First-principles data

* monoclinic Na2LiNp3Se6 in C2/m: r2SCAN+rVV10 formation energy -1.7 eV/atom
* tetragonal LaAlSi in I41md: r2SCAN formation energy -0.7 eV/atom
* orthorhombic Sc3HfNi2 in Pmc21: r2SCAN formation energy -0.3 eV/atom
* monoclinic U2Am3O10 in C2/m: r2SCAN+U formation energy -3.5 eV/atom
* orthorhombic Li2NpO4 in Pnma: r2SCAN+U formation energy -2.7 eV/atom [experiment: Li2NpO4 (phase not stated): formation enthalpy -1828.2 kJ/mol, or -2.7069 eV/atom (298.15 K)]
* CaMg14MnO16 in Pmmm: r2SCAN+U formation energy -2.9 eV/atom
* Ti2Pt2InBi in I-42d: r2SCAN formation energy -0.7 eV/atom
* hexagonal Zn3Ga3Sn in P63/mmc: r2SCAN formation energy 0.1 eV/atom